Formula; Symmetry; Method; Remark; Result
magnesium bromide (0001) (P-3m1)/lanthanum niobate (22-1) (C2/c); -; r2SCAN+rVV10; -; "work of separation 0.509 J/m²; shortest distance across 1.90 Å; interface dipole 0.564 eV"
titanium monosilicide (001) (Pnma)/HgCdTe2(100) (P-4m2) [zincblende (110)] contact; -; r2SCAN+rVV10 with HSE06 band edges; this method failed a lab check: a barrier's change between two metals on one substrate; "electron barrier -0.394 eV; hole barrier 0.826 eV"
calcium bromide (010) (Pnnm) on top of potassium auride oxide (110) (Pm-3m); -; r2SCAN+rVV10 with HSE06 band edges; -; "valence offset (film less substrate) -4.76 eV; conduction offset (film less substrate) -0.282 eV"
barium peroxide (001) (I4/mmm) on top of copper indium sulfide (101) (I-42d), fit 3; -; r2SCAN+rVV10 with HSE06 band edges; -; "valence offset (film less substrate) -0.901 eV; conduction offset (film less substrate) 1.77 eV"
Hf3Si2 on Cd2SeTe(001); -; r2SCAN; -; interface energy -0.0584 J/m²
hafnium nitride (100) (Fm-3m)/cesium zirconium chloride (100) (Fm-3m); -; r2SCAN+rVV10; this method failed a lab check: work of separation; work of separation 0.306 J/m²
NaInSe2(10-14) (R-3m) on top of gallium antimonide (110) (F-43m); -; r2SCAN+rVV10 with HSE06 band edges; -; "valence offset (film less substrate) -1.94 eV; conduction offset (film less substrate) -0.770 eV"
InAlP (In content 50%)/InGaAs (In content 6.25%) heterojunction (substrate: In0.5Al0.5P(001)); -; HSE06+SOC; -; "electron barrier from the first layer into the second -0.234 eV; hole barrier from the first layer into the second -0.784 eV; theoretical first layer's gap 2.19 eV; theoretical second layer's gap 1.17 eV"
I4/mmm In(101) on Pmn21 AgCu2PS4(010); -; r2SCAN+rVV10; -; "shortest distance across 2.71 Å; interface dipole -0.520 eV"
Fm-3m Au(100) on R-3m AgScO2(01-12), fit 3; -; r2SCAN+rVV10 with HSE06 band edges; this method failed a lab check: a barrier's change between two metals on one substrate; "electron barrier 1.81 eV; hole barrier 1.71 eV"
C2InTi3; P63/mmc, #194; r2SCAN+rVV10; -; work of adhesion to Zn(0001) by r2SCAN+rVV10 3.36 J/m²
La-terminated lanthanum oxyorthosilicate (010) with a ruthenium(0001) overlayer; -; r2SCAN+rVV10; this method failed a lab check: a work of adhesion's change between two substrates; "work of separation 1.21 J/m²; work of adhesion (at most twice the metal's surface energy) 1.21 J/m²; contact angle 129 degrees"
lithium cyanamide (101) (I4/mmm) on top of SrCaSn(001) (Pnma); -; r2SCAN+rVV10 with HSE06 band edges; -; "valence offset (film less substrate) -3.65 eV; conduction offset (film less substrate) 0.652 eV"
bilayer with PtSeTe on top of ZrSSe; -; r2SCAN+rVV10; unreliable, as it has next to no gap; "binding energy 14.7 meV/Å²; spacing 3.59 Å; interface dipole -0.336 eV"
In0.6875Ga0.3125As0.875Sb0.125/In0.6875Al0.3125As0.875Sb0.125 heterojunction (substrate: In0.9375Al0.0625As(001)); -; HSE06+SOC; -; theoretical second layer's gap 0.668 eV
AlGaAs2(112) (P-4m2) [zincblende (110)]/Ga7Te10(01-12) (R32); -; r2SCAN+rVV10; -; "work of separation 0.607 J/m²; shortest distance across 2.40 Å; interface dipole -0.268 eV"